Calculated properties

a-HfO$_2$ with an OH site density of 6.7 sites/nm², Hf(NO3)4 adsorbed on a full inhibitor layer of acetylacetone (enol) (bound by Hacac + OH* → C5H7O2* + H2O; 3.3 per nm²), less one molecule per cell,, 1.19 nm² cell by r2SCAN+rVV10 (remark: one patch of a glass that a learned potential made) → shortest distance from the molecule's O to the surface's H 2.17 angstrom, z-position of the precursor Hf relative to the top heavy atom of the undisturbed layer 1.5 angstrom, net Bader charge of the adsorbed molecule -0.05 e
a-Al$_2$O$_3$ with an OH site density of 7.2 sites/nm², bis(acetylacetonato)dioxomolybdenum adsorbed on a full inhibitor layer of (dimethylamino)trimethylsilane (bound by SiMe3(NMe2) + H* → SiC3H9* + C2H7N; 2.7 per nm²), 1.11 nm² cell by r2SCAN+rVV10 (remark: one patch of a glass that a learned potential made; the slab has a lower form) → shortest distance from the molecule's O to the surface's H 2.08 angstrom, z-position of the precursor Mo relative to the top heavy atom of the undisturbed layer 0.1 angstrom, net Bader charge of the adsorbed molecule -0.02 e